Calculated properties

[DFT-HSE06] interstitial H in amorphous InGaZnO4 of low density (5.24 g/cm³), 168-atom sample no. 8, Fermi level at the conduction band minimum, against ½H2 (remark: a learned potential made the glass; not checked against measurements): E_form (q = +1, most stable site) = -1.09 eV, formation energy of the charge -1 defect at its most stable site, with only hydrides counted in the -1 state = 0.56 eV